Simulation summary

[RPBE//rev-vdW-DF2] Ir(cyclo[CH2CH2CHCHCH2CHCHCH])(ethylcyclopentadienyl)* → Ir(ethylcyclopentadienyl)* + cyclo[CH2CH2CHCHCH2CHCHCH]* on the Ir(100) surface (remark: this method puts whole depositions too far uphill; an adsorbate's ring lies on the surface, and has nearly left its metal): energy of reaction with all species adsorbed separately = -1.78 eV
[r2SCAN-D4//ωB97X-D3(BJ)] gas-phase oxygen transfer IrCp + N2O → IrOCp + N2 (remark: the same calculation in ωB97M-V missed its lab check on transition metals' reaction enthalpies; strong spin-orbit coupling is left out): molar reaction enthalpy ΔrH at T = 298 K = -463.1 kJ/mol
[HSE06 ΔSCF on r2SCAN geometries] amorphous In-Zn mixed oxide with a molar In-to-Zn ratio of 1:1, O atom (neighbours Zn at 1.94 Å (which has 4 O), Zn at 2.08 Å (4 O), Zn at 2.09 Å (4 O), In at 2.18 Å (5 O); 2.6 Å from the defect) at interstitial H (charge -1; as H on metal; nearest metals Zn at 1.7 Å, Zn at 1.8 Å, Zn at 2.8 Å, Zn at 3.1 Å and In at 3.5 Å) (remark: not checked against measurements; a learned potential made the glass; usually not the lowest form at this charge; without the cell's charged background, about 0.2 eV higher per unit of positive charge): ΔEB(O 1s) with respect to the pristine-film O average = -0.63 eV
[DD-PBE0 on HSE06 geometries] wurtzite GaN in P63mc, P on N's site next to interstitial N, charge 0, spin 1/2, about Cs symmetry, nucleus: Ga with 3 N at 1.92 to 1.97 Å and 1 P at 2.18 Å, 2.18 Å from the atom with the most spin: nuclear quadrupole coupling constant (NQCC) of gallium-69 = 17.4 MHz, ∫(ρ↑ − ρ↓) dV over the atom's Voronoi cell = 0.014 electrons
[r2SCAN meta-GGA] amorphous Ga-Zn mixed oxide with a molar Ga-to-Zn ratio of 1:1, Ga atom (bonded to 4 O; 3.21 Å from the defect) at an O vacancy holding two H (charge +2; as one H on metal and a hydroxyl; the missing O was bonded to 2 Ga and 1 Zn; nearest metals Ga at 1.8 Å, Zn at 2.2 Å, Ga at 2.9 Å, Zn at 3.1 Å and Ga at 3.2 Å) (remark: not checked against measurements; a learned potential made the glass; without the cell's charged background, about 0.2 eV higher per unit of positive charge; with the core hole its sign may differ): initial-state Ga 1s core-level binding energy shift relative to the Ga average in the defect-free film = 0.03 eV, Ga 1s BE shift (initial state only, same atom, defective minus pristine) = 0.04 eV
[ωB97M-V/SMD//B3LYP-D4] aqueous SiH2(OH)-Ge(SiH3)3 + F⁻ reaction (Si–Ge cleavage, SiGe cluster model), with 3 extra explicit water molecules and 1 M etchant, via an associative route (remark: this method missed its lab check): Gibbs free energy of the reactant complex relative to the separated reactants at 25 °C = 20.5 kJ/mol, ΔG_TS1 relative to the sum of the isolated reactants (Si–F bond making, T = 25 °C) = 32.8 kJ/mol, relative Gibbs energy of the third transition state (hydrogen transfer, 25 °C, separated reactants = 0) = 17.7 kJ/mol, ΔGPC relative to isolated reactants (T = 25 °C) = -39.8 kJ/mol
[HSE06 on r2SCAN geometries] amorphous In-Zn mixed oxide with a molar In-to-Zn ratio of 1:5, O atom (bonded to 5 Zn; to 4 Zn without the defect; 3.59 Å from the defect) at interstitial H (charge +1; as a hydroxyl; nearest metals Zn at 2.4 Å, Zn at 2.4 Å, Zn at 2.5 Å, Zn at 2.8 Å and Zn at 2.8 Å) (remark: such values missed their lab check; a learned potential made the glass; the sign means little, as η is near 1): ¹⁷O quadrupolar coupling constant C_Q = -2.74 MHz
[optB88-vdW//rev-vdW-DF2] Al(CH3CH(CH2)CH3)Cl* → Al(CH3CH(CH2)CH3)* + Cl* on Al-terminated Ni2Al3(10-11) (remark: the same calculation in rev-vdW-DF2 missed its lab check): reaction barrier measured from the adsorbed reactant = 0.02 eV
[harmonic transition-state theory on rev-vdW-DF2] Mo(CH2CHCHCH2)3* dissociation to Mo(CH2CHCHCH2)2(CH2CHCHCH)* + H* on CH2CHCHCH2/Mo(110) with 1.7 CH2CHCHCH2 species/nm², periodic surface cell of 1.75 square nanometres (remark: this method missed its lab check on clean surfaces' barriers; may be too fast, as any rise to the separated fragments isn't counted): log10 k_fwd (s⁻¹) at 200 °C = 12.3, log10 k_fwd (s⁻¹) at 300 °C = 12.5, log10 k_fwd (s⁻¹) at 400 °C = 12.6
[r2SCAN+rVV10//rev-vdW-DF2] surface reaction Al(CH3CH(CH2)CH3)3(a) → Al(CH3CH(CH2)CH3)2(a) + CH3CH(CH2)CH3(a) on Al/Ni-terminated NiAl(110) with a preadsorbed CO density of 7.3 nm⁻², periodic surface cell of 1.64 square nanometres (remark: the same calculation in rev-vdW-DF2 missed its lab check on clean surfaces' barriers; the barrier may be far too high, as the top wasn't joined to the reactant; any barrier to entering the layer is left out; no saddle, as the path falls straight to the products): E_max(proposed path) − E(gas-phase reactant) = -0.07 eV
[BEEF-vdW on rev-vdW-DF2 geometries] clean RuO2(110) surface, ordered monolayer of the sulfonic acid C6H6O3S (R-SO3H → RSO3* + H*, R = phenyl, H* on a surface anion), molecular coverage 5.1 nm⁻², 2 per periodic cell (remark: this kind of calculation missed its lab check; r2SCAN+rVV10's magnetism here may be an artefact; such changes were mostly too negative; not every molecule is bonded to the surface; without spin, though the layer may be magnetic): work function shift relative to the uncoated surface = 0.76 eV
[RPBE//r2SCAN+rVV10] bare Ru(10-10) following sulfur adsorption, 17.4 × 10¹⁴ cm⁻² S added, reaction S(g) → S(surface), in-plane supercell area: 0.92 nm2 (remark: r2SCAN+rVV10 missed its lab check; a rebuilt layer, which a real surface needn't reach; r2SCAN+rVV10's magnetism here may be an artefact): average reaction energy from zero to this coverage = -3.82 eV